Calculated properties

According to N12, a neutral missing Sc atom in tetragonal Sc4TiAs5 (scandium titanium arsenide) (I4/m) (40-atom cell, from the pure elements) (remark: doubtful: it includes the strain energy of another functional's geometry) has an E_form of 4.16 eV.
At the AM05 level, a (11-20) slab of rhombohedral ordered Hg0.4Zn0.6Se0.6Te0.4 (R3m) (6.3 Å film) shows a calculated bandgap of 1.58 eV.
According to rVV10, a freestanding sheet of monoclinic MnV2S6 (manganese vanadium sulfide) (C2/m) (2 layers) (remark: doubtful) has an electron work function of 5.71 eV.
At the HSE06+D3(BJ) level, monoclinic ordered Hf0.25Zr0.25Ti0.5S2 (P2/m) shows a strong optical absorption onset E_onset at 10 μm⁻¹ of 1.853 eV, a reflectance at 589 nm of 37.76 %, a refractive index at 589 nm of 3.971, an imaginary part of the refractive index at 589 nm of 0.900, a refractive index at 193 nm of 2.019 and an imaginary part of the refractive index at 193 nm of 1.716.
According to SOGGA, the (110) surface of CaCuBi (F-43m) (11.6 Å film) has a N(E) within ~0.2 eV of E_F of 0.104 states/eV per atom.
According to HSE06 hybrid DFT, a (110) slab of tetragonal NaAlSe2 (sodium aluminum selenide) (I-42d) (4.7 Å film) has a calculated bandgap of 3.60 eV.
According to DFT (PBEsol), a Si-on-Al substitution (4-fold site) in orthorhombic ordered YCu2Ga0.5Al1.5 (C222) (1 in 9) has a ΔE_sub of -0.23 eV.
At the DFT (PBEsol) level, a neutral missing Sb atom (site 5 of 8) in monoclinic ordered In0.625Al0.375Sb (Pm) (32-atom cell) shows a calculated energy gap between occupied and unoccupied states of 0.000 eV.